DFT results

crystal, case, theory, remark, "apparent Gibbs free energy barrier of the single step at 298 K and 1 bar, relative to infinitely separated reactants [kJ/mol]", "apparent Gibbs free energy barrier of the single step at 500 K and 1 bar, relative to infinitely separated reactants [kJ/mol]", "apparent Gibbs free energy barrier of the single step at 700 K and 1 bar, relative to infinitely separated reactants [kJ/mol]"
the gas-phase reaction Y(Me-amd)3 + H2O → Y(OH)(Me-amd)2 + HMe-amd, "Me-amd: N,N'-dimethylacetamidinato", ωB97M-V//PBE0-D3(BJ), not checked against measurements; the saddle lies below the separated products; the reactants first form a complex; the barrier from the reactants' complex may be much higher, -12, 20, 51